According to HSE06, hexagonal Zr5Sb3S in P6_3/mcm (relaxed using the r2SCAN functional) has a Sharvin conductance per unit area through the (0001) plane of 0.377 ×10¹⁵ S/m², a Sharvin conductance per unit area through the (10-10) plane of 0.233 ×10¹⁵ S/m², a Sharvin conductance per unit area through the (11-20) plane of 0.235 ×10¹⁵ S/m² and a Sharvin conductance per unit area through the (10-11) plane of 0.343 ×10¹⁵ S/m². According to r²SCAN+rVV10//rev-vdW-DF2, COH_ad → CO_ad + H_ad on Al-terminated γ-TiAl (110) (remark: the same calculation in rev-vdW-DF2 missed its lab check; the slab's lower magnetic state isn't used) has an activation energy from the adsorbed reactant of 0.79 eV.